DFT results

* olivine FePO4 [Pnma]: r2SCAN+U P–O nearest-neighbor distance 1.51 Å, Fe–O nearest-neighbor distance 1.92 Å
* Ag2CuTaTe4 [P-42m]: r2SCAN+rVV10 Cu–Te nearest-neighbor distance 2.56 Å, Ta–Te nearest-neighbor distance 2.68 Å, Ag–Te nearest-neighbor distance 2.75 Å